1. Au1 Cu2 Pd1 Sn2 [I4mm], superlattice, 1/1 stacking: DFT (PBEsol) density of states within about 0.4 eV of the Fermi level 0.318 states/eV per atom, highest zone-centre vibration of the computed cell 197.8 cm⁻¹
2. CaYPd4Si2P2 [Pmn21], 2 + 2 superlattice: DFT (PBEsol) density of states within about 0.4 eV of the Fermi level 0.411 states/eV per atom
3. Al1 Pt2 [I4/mmm]: vdW-DF-cx density of states within about 0.4 eV of the Fermi level 0.352 states/eV per atom
4. Mo2RuPtSi2 [P21/c], 2 + 2 superlattice: DFT (r2SCAN) density of states within about 0.4 eV of the Fermi level 0.703 states/eV per atom
5. Ir3 Sn1 [Pm-3m]: LDA (VWN) density of states within about 0.4 eV of the Fermi level 1.035 states/eV per atom
6. MgCo2Zn3SnSi [P3m1], 1 + 1 superlattice: vdW-DF2 density of states within about 0.4 eV of the Fermi level 0.412 states/eV per atom
7. Al3 Hf4 In3 Os2 [P-6m2], superlattice, 1/1 stacking: MS0 density of states within about 0.4 eV of the Fermi level 0.617 states/eV per atom
8. Al1 Te1 [P6_3/mmc]: DFT (r2SCAN) density of states within about 0.4 eV of the Fermi level 0.309 states/eV per atom